DFT results

crystal & space group & functional & remark & transition-state energy E$_{TS}$ for dissociative adsorption of H$_2$S (r²SCAN) [eV] \\
\hline
Mg$_2$MnPd$_5$(201) surface & Pbam & DFT (r2SCAN) & on (201), S next to Mn and Pd, H to Pd, at a higher saddle than the lowest, with the bond at 1.62 Å & -0.327 \\